First-principles data

- ordered LiInS0.5Se1.5 (space group C2): LDA mean distance between the lithium site and the 4 closest atoms 2.457 angstrom